When a complex of W substituting for Hf and an interstitial H atom in ordered Hf0.5Zr0.5O2 (Pc) (polar o-phase, Hf/Zr on alternating (001) planes, q = 0, defect point group C1) is calculated with PBEsol at r2SCAN's lattice, the bond length H-W (at the defect) is 1.690 Å.